Calculated properties

Formula & Space group & Case & Method & Remark & Result \\
\hline
MgZn3Se4 & P-43m & Sb substituting for Se, 1 in 16 & r²SCAN & - & lattice constant a 5.768 Å; mean distance from the doped site to its 4 nearest neighbours 2.615 Å; change in volume per atom 1.624 % \\
CaCu2Al & R3m & (11-20) surface, 8.3 Å film & HSE12s & doubtful: it includes the strain energy of another functional's geometry & surface energy 1.0 J/m2 \\